Simulation summary

r2SCAN run on Tl3SbSe3 in R3m finished: ΔEf = -0.43 eV per atom
r2SCAN run on YAuS2 in R-3m finished: ΔEf = -1.52 eV per atom
HSE06+D3(BJ) run on AgSb2F12 in P-1 finished: ΔEf = -2.03 eV per atom
PET-OMat-S (machine-learned potential) run on ZrTiZnIn in P4mm finished: ΔEf = -0.22 eV per atom
PBEsol run on Cu3PSe4 in I-42m finished: ΔEf = -0.14 eV per atom
HSE06+D3(BJ) run on Bi3SbS4Te2 in Cm finished: ΔEf = -0.39 eV per atom
rMS-RPBEl run on TiNb2B4 in Immm finished: ΔEf = -0.91 eV per atom
HSE06 run on CaSc2Au3 in P4/mmm (remark: doubtful: it includes the strain energy of another functional's geometry) finished: ΔEf = -0.81 eV per atom
PBEsol run on NaAgGa2S4 in I-42m finished: ΔEf = -0.71 eV per atom
OFR2 run on NiPd3Si8 in Pm-3m finished: ΔEf = -0.21 eV per atom
PBEsol run on In3Al3N2Sb4 in P3m1 finished: ΔEf = 0.16 eV per atom
LDA run on CdIn2SnAs4 in I-42m finished: ΔEf = -0.15 eV per atom
PBEsol run on MgCo2B2 in I4/mmm finished: ΔEf = -0.34 eV per atom
PET-OMAD-S (machine-learned potential) run on Ba2BN2Cl in R-3m finished: ΔEf = -1.49 eV per atom
HSE06 run on Au2ZnSiS4 in I-4 finished: ΔEf = -0.43 eV per atom
LDA run on NaInO2 in R-3m (remark: doubtful: it includes the strain energy of another functional's geometry) finished: ΔEf = -1.92 eV per atom